Formula  Symmetry  System  Functional  Result
Ti3VAl2N2  P3m1  spin-orbit: if heavy  r2SCAN meta-GGA  phonon-limited resistivity at 300 K along the most conductive direction (r2SCAN, with any spin-orbit correction) 24.16 μΩ·cm; r2SCAN electrical resistivity anisotropy ratio (max/min, including any SOC correction) 3.55; Ziman resistivity ρ_e-ph at T = 77 K (r²SCAN plus SOC correction, if any) 1.87 μΩ·cm; phonon-limited TCR at 300 K (r2SCAN, including any SOC correction) 0.453 % per K; electron transport relaxation time τ_tr at 300 K (Drude model, r2SCAN, incl. any SOC correction) 13.8 fs; ħω_p (r2SCAN, incl. any SOC correction) 3.34 eV
BeSnP2  Pna2_1  -  DD-r²SCANH with spin-orbit coupling  calculated band gap 1.55 eV